{"formula": "clean W(110) vs. amorphous SiO2 with 4.1 OH/nm²", "case": "initial uptake of HfI4 after the inhibitor aniline (100 Pa; a layer with a one-molecule gap in each cell wherever it stays), precursor pressure at the surface 10 Pa", "xc": "transition-state theory on rev-vdW-DF2//r2SCAN+rVV10 (no better than guessing on published processes)", "remark": "this method missed its lab check on sticking probabilities; first steps on ideal surfaces, not a film's selectivity; one patch of a glass that a learned potential made; the reference surface relaxed to a lower form; the slab has a lower form; this approach missed its lab check on selectivity; uptake on W(110) may be too high", "log10 of the uptake rate ratio of W(110) to SiO2 at 150 °C": 0.0, "log10 of the uptake rate ratio of W(110) to SiO2 at 250 °C": 0.0, "log10 of the uptake rate ratio of W(110) to SiO2 at 350 °C": 0.2}